Calculated properties

Within r2SCAN meta-GGA, tetragonal CrRu4Ga3 (I4/mmm) is found to have a worst-axis ρ_0λ of 13.2 ×10⁻¹⁶ Ω m² and a current spin polarization of -24 %.
C14 CrBe2 was studied in r2SCAN meta-GGA, where its Cr 3d orbital occupancy per atom equals 4.9 and its centroid of the occupied Cr 3d PDOS (E_VBM = 0) equals -2.04 eV.
Within r2SCAN meta-GGA, tetragonal Ti2Rh9Pd (P4/mmm) is found to have a spectral position of the reflectivity minimum of 480 nm and a R at the reflectance dip of 67 %.
Within r2SCAN+rVV10, monoclinic ordered CsAgSe0.5S0.5 (P2_1/m) is found to have a heat of formation of -0.78 eV atom⁻¹.
Within r2SCAN meta-GGA, orthorhombic SrRu2Ge3 (Cmcm) is found to have a L* of 73, a CIELAB red-green coordinate a* of 2, a CIELAB yellow-blue coordinate b* of 5 and a C* (CIELAB color) of 5.
Within r2SCAN+rVV10, monoclinic C11H13ClF3N3O4S3 (Cc) is found to have a cell volume per atom of 10.8 Å³ per atom.
tetragonal La4CoIn3 (P4/mmm) was studied in r2SCAN meta-GGA, where its hyperbolic bandwidth equals 0.00 eV and its ⟨ε_2^inter⟩ (800–2500 nm) equals 34.
Within r2SCAN meta-GGA, YbPdPb (P-62m) is found to have a plasma energy ħω_p of 2.72 eV, an rms Fermi velocity ⟨v_F²⟩^(1/2) of 2.58 ×10⁵ m/s, a λ × ρ_0 of 19.8 ×10⁻¹⁶ Ω m², a smallest principal plasma frequency of 2.50 eV, a maximum plasma frequency of 3.12 eV and a ρλ product along the best axis of 17.3 ×10⁻¹⁶ Ω m².